Calculated properties

| formula | system | method | remark | result |
|---|---|---|---|---|
| acid-hydrolytic rupture of the Si–N linkage of Si(NHSiH₃)(NH₂)₂-NH₂ (a molecular model of silicon nitride) by H₃O⁺ in aqueous media | 3 extra explicit H2O, [etchant] = 1 M, associative pathway | ωB97M-V/SMD//B3LYP-D4 | this method missed its lab check | free energy of the pre-reaction complex with respect to the isolated reactants at 25 °C -18.9 kJ mol⁻¹; G(TS1) − G(separated reactants) for Si–O formation at 25 °C -4.6 kJ mol⁻¹; Gibbs energy change from the separated reactants to the first intermediate (adduct) at 25 °C -8.1 kJ mol⁻¹; ΔG(separated reactants → adduct Int2) at 25 °C 3.4 kJ mol⁻¹; G(INT3, adduct) − G(separated reactants) at 25 °C -74.0 kJ mol⁻¹; TS4 Gibbs energy ΔG referenced to the separate reactants at 25 °C (Si–N bond rupture) -49.0 kJ mol⁻¹ |
| gas-phase reaction Sn(iPr)(NMe2)3 + HF → Sn(iPr)F(NMe2)2 + HNMe2 | - | PBE0-D3(BJ) | - | imaginary frequency of the transition state (absolute value) 199 1/cm; length of the F-H bond being cleaved at the first-order saddle point 1.178 Å; length of the Sn-N bond being cleaved at the first-order saddle point 2.148 Å; forming N-H bond length in the transition state 1.225 Å; forming Sn-F bond length in the transition state 2.822 Å |
| C49 hafnium digermanide | r2SCAN-relaxed structure, c < a < b | PBEsol + Boltzmann transport with a constant mean free path | not checked against measurements | [ρ(B) − ρ(0)]/ρ(0) (orbital, B ⊥ J, mean of three axes, Bλ = 100 T nm) 3.2 %; [ρ(B) − ρ(0)]/ρ(0) (orbital, B ⊥ J, mean of three axes, Bλ = 1000 T nm) 79 %; longitudinal Lorentz-force magnetoresistance Δρ/ρ0 (three-axis mean, B × mean free path = 100 T nm) 1.9 %; longitudinal Lorentz-force magnetoresistance Δρ/ρ0 (three-axis mean, B × mean free path = 1000 T nm) 37 % |
| bare (100) face of TiN | N atom (bonded to 2 C and Si) of intact adsorbed SiH(NMe2)3, adsorption density 0.86 nm⁻² | PBEsol ΔSCF on r²SCAN+rVV10 geometries | not checked against measurements; the hole is probably overscreened in this small cell | N 1s core-electron binding energy shift (ΔCEBE) from N attached to 2 C and one Si in gaseous (Me2N)3SiH, with the substrate's pre-adsorption work function φ added -1.56 eV |
| gaseous W(NtBu)2(NEtMe)2 | - | PBE0-D3(BJ) | - | permanent dipole moment 0.54 D; E_HOMO -5.61 eV; theoretical energy difference between the LUMO and the HOMO 5.33 eV; zero-point vibrational correction 1244.4 kJ mol⁻¹; S°_298 741 J/(mol K); calculated harmonic wavenumber of the strongest IR absorption band 1303 1/cm |
| O/Rh(111) penetration TS | the most weakly bound atom of an adsorbed layer of 5.3 O atoms/nm² (3 per cell), with the others left on the surface, between its most stable site up to 2.15 Å deep and that 2.15 to 4.3 Å deep | rev-vdW-DF2 | - | lower transverse-mode frequency of oxygen in the rigid-lattice approximation 688 1/cm; vibrational wavenumber of O in the frozen host (upper of two modes normal to the path) 689 1/cm |
| anatase TiO₂ (001) (bulk I41/amd, free-standing slab, 6 cation layers) | 2×2 periodicity, peroxide formed by adding 2 O to each face per 57 Å² cell | LDA on r²SCAN+rVV10 geometries | not checked against measurements; these methods wrongly put other TiO2 phases below rutile | relative energy (bulk P42/mnm rutile plus free O₂ at 0 K taken as zero) 285.7 meV per cation; ΔE_bulk of the parent crystal vs. rutile (P42/mnm) -35.8 meV per cation |
| SiO₂ film on the Si(110) substrate | O atom (bonded to 2 Si at 1.61 Å with an angle of 142°; 4.1 Å from the defect's centre; 3.6 Å into the amorphous SiO2 from the interface) at a Si dangling bond (backed by three O) (charge 0; spin moment 1 μB; 4.3 Å into the amorphous SiO2 from the interface) in a stack | PBEsol ΔSCF on HSE06 geometries | atoms' shifts narrowly missed their lab check; one small model of the interface | initial-state O 1s binding energy shift relative to the same atom in the defect-free structure 0.00 eV; ΔEB^final(O 1s), screening term only, vs. the same atom without the defect 0.00 eV |
| decomposition of surface-bound CH₂NH to surface-bound CHNH and hydrogen adatom on Mo(111) | - | optB88-vdW//rev-vdW-DF2 | not checked against measurements | reaction energy E_rxn, non-interacting separate adsorbates 0.03 eV |
| clean Ru(0001) | reaction RuO4 → RuO3* + O* at a full inhibitor layer of CF3COOH (bound by CF3COOH → C2O2F3* + ½ H2; 6.3 per nm²), less one molecule per cell,, 1.57 nm² surface unit cell, gas-phase pressure of 10 Pa | transition-state theory on rev-vdW-DF2//r²SCAN+rVV10 | not checked against measurements; from a constrained structure, not a true saddle; the inhibitors move aside, over an unknown barrier; the rate leaves out the wait in a deeper state, so may be far too fast; the top may be a constrained point on the way into the layer; with estimated vibrations | log10(net TOF / s⁻¹) at 150 °C, without competing reactions -11.4; log10(net TOF / s⁻¹) at 250 °C, without competing reactions -9.1; log10(net TOF / s⁻¹) at 350 °C, without competing reactions -7.5 |
| InGaZnO₄ quenched into the amorphous state at 270 K ps⁻¹ | O atom (bonded to 2 Ga and 1 Zn; 2.82 Å from the defect) at interstitial H (charge -1; as H on metal; nearest metals Ga at 1.7 Å, In at 2.0 Å, In at 2.7 Å, Ga at 3.1 Å and Ga at 3.1 Å) | r2SCAN | such values missed their lab check; a learned potential made the glass; usually not the lowest form at this charge; the sign means little, as η is near 1 | ¹⁷O quadrupolar coupling constant C_Q -4.22 MHz; quadrupole asymmetry parameter η 0.90 |
| gas-phase reaction SbH2(OtBu) → SbH2(OH) + Me2C=CH2 | - | ωB97M-V//PBE0-D3(BJ) | not checked against measurements | reaction enthalpy ΔHr at T = 298 K 60.6 kJ mol⁻¹; ΔrG (298 K, 1 bar) 9 kJ mol⁻¹; ΔrG (500 K, 1 bar) -26 kJ mol⁻¹; ΔrG (700 K, 1 bar) -62 kJ mol⁻¹ |
| clean (100) surface of silicon with p(2×2) ordering of buckled dimers | surface Si atom (bonded to 3 Si, and to Si of the adsorbate; 0.3 Å below the adsorbate-free surface's top heavy atom) beside reacted SiBr4 (split into Br3Si (on Si) and Br (on Si)), adsorption density 0.85 nm⁻² | PBEsol ΔSCF on r²SCAN+rVV10 geometries | its lab check passed, but had no case like this; other products may be lower | Si 2p3/2 XPS binding energy referred to the vacuum level of the surface before adsorption and calibrated to a single measured peak 104.60 eV; Si 2p3/2 relative binding energy (substrate line set to zero) 0.26 eV |
| PhSH adsorbed on amorphous SiO2 with 4.1 F per nm² | associative (non-dissociative) adsorption at 0.69 nm⁻² | HSE06-D3//r²SCAN+rVV10 | not checked against measurements; one small patch, and a learned potential made the glass; the surface is metastable, as it has a lower form | adsorption energy E_ads (negative = exothermic) -0.81 eV |
| clean W(110) | bis(tert-butylimido)bis(dimethylamido)molybdenum adsorbed on a full inhibitor layer of pyridine (bound by pyridine → C5H4N* + ½ H2; 4.7 per nm²), less one molecule per cell,, surface cell area 1.48 nm² | r²SCAN+rVV10 | - | nearest-neighbor distance from the molecule's Mo to inhibitor H 3.21 Å; height of the precursor Mo atom above the topmost heavy atom of the undisturbed layer 3.7 Å; q_Bader of the adsorbed molecule 0.00 e |
| ZrCp(NMe2)3 adsorbed on amorphous HfO2 with 6.7 OH per nm² | associative (non-dissociative) adsorption at 0.84 nm⁻² | r²SCAN+rVV10 | one small patch, and a learned potential made the glass; a bond of the surface opens | q_ads (Bader, net) 0.03 e; ΔE_vac on adsorption -0.13 eV |